Crystal & Space group & System & measured & Theory & Remark & Surface energy [J m-2] \\
\hline
(010)-oriented ordered Mg0.25Cd0.75O surface & #8 & 8.9 Å film & - & DFT-r2SCAN & doubtful: it includes the strain energy of another functional's geometry & 1.0 \\
(11-20)-oriented ordered W0.5Mo0.5N surface & #156 & 4.4 Å film & - & DFT-PBEsol & - & 1.6 \\
(010)-oriented Cr1 O4 Ta1 surface & #65 & 13.1 Å film & - & DFT-PBE & doubtful: it includes the strain energy of another functional's geometry & 0.6 \\
(001)-oriented cotunnite HfO2 surface & #62 & 9.8 Å film & - & SevenNet-0 (machine-learned potential) & - & 0.8 \\
Ga5N2P2As & R3m & (11-20) surface, 7.2 Å film & - & DFT-PBE & doubtful: it includes the strain energy of another functional's geometry & 0.3 \\
Sn & Imma & (100) surface, 8.6 Å film & Sn (I41/amd): mean surface energy = 0.68 J/m² (polycrystal) & DFT-PBE & - & 0.4 \\
(010)-oriented Hf1 O4 Sn1 surface & #14 & 7.2 Å film & - & DFT-r2SCAN & - & 1.5 \\
(11-20)-oriented Ni1 Si4 Ti1 surface & #166 & 3.6 Å film & - & PET-OMat-S (machine-learned potential) & - & 1.4 \\